r2SCAN+rVV10 predicts that a tetragonal Hf5Te4 (100)/orthorhombic Au2O3 (010) stack (remark: this method failed a lab check: work of separation) has a work of separation of 3.36 J/m².
r2SCAN+rVV10 predicts that Ti(0001) on Ti2N(101) (anti-rutile structure) has a work of separation of 4.03 J/m², a work of adhesion (at most twice the metal's surface energy) of 4.03 J/m², a contact angle of 47.4 degrees and a spacing of 1.65 Å.